formula; space group; method; magnetic moment [μB/atom]
AlCo4Fe3; Im-3m, No. 229; r2SCAN meta-GGA; 1.86
Ti3Cr5Li4O16; Cm, No. 8; r2SCAN+U; 0.50
Co2ThB2; I4/mmm, No. 139; r2SCAN meta-GGA; 0.00
PdGeSb; P2_1/c, No. 14; r2SCAN+rVV10; 0.00
OsEuNaH6; F-43m, No. 216; r2SCAN meta-GGA; 0.67
TiGeSb; P4/nmm; r2SCAN meta-GGA; 0.00
HfGeTe; P4/nmm, No. 129; r2SCAN meta-GGA; 0.00
V7Ta3Si6; P-62m, No. 189; r2SCAN meta-GGA; 0.20